Computed values

We ran PBEsol on HSE06 geometries on the Ca–Ti complex (Ca(Hf)–Ti(Hf)) in monoclinic hafnia (q = -1, S = 1/2, approximately C1 symmetry) (remark: this charge is never the stable one) and found that its N↑ − N↓ summed over all Ca atoms is 0.01 electrons, its N↑ − N↓ summed over all Hf atoms is -0.01 electrons, its N↑ − N↓ summed over all O atoms is 1.02 electrons and its N↑ − N↓ summed over all Ti atoms is -0.02 electrons.